hydroxylated m-HfO₂(-111) slab with 2.3 singly coordinated and 2.3 bridge-bonded OH groups per nm² of surface, surface Hf atom (bonded to 6 O, and to Br of the adsorbate; 1.6 Å below the adsorbate-free surface's top heavy atom; one of 3 alike) beside reacted SiBr4 (split into Br3Si (on Hf and O) and Br (on Hf)), adsorbed at a surface density of 0.76 × 10¹⁴ per cm² / r2SCAN on r2SCAN+rVV10 geometries (remark: other products may be lower) / Bader charge of Hf (ground state) 2.62 e / Bader charge of Hf (with the core hole, counting its charge) 2.74 e / range of the initial-state Hf 4f7/2 shifts over the like atoms (highest less lowest) 0.21 eV